First-principles data

HISS predicts that the O₂ interstitial in amorphous InGaZnO₄ with a low mass density of 4.75 g cm⁻³ (at a site beside a void where it rests at charge 0 as a triplet O2 molecule, with O bonded to no metal, and O bonded to no metal) (remark: a learned potential made the glass; not checked against measurements, and a related check on crystals missed; one site in one model) has an acceptor level (0/−1) below Ec of 1.05 eV.